Computed values

r2SCAN+rVV10 gives the reaction N-H* + HfCl4 → N-HfCl3* + HCl on amorphous Si₃N₄ with F and NH surface densities of 4.3 and 4.3 nm⁻², respectively (1.16 nm² cell) (remark: its edge-sharing tetrahedra may be unusually reactive; one patch of a glass that a learned potential made; the slab has a lower form) a r(Hf–N) for the bond formed, product structure of 1.97 Å.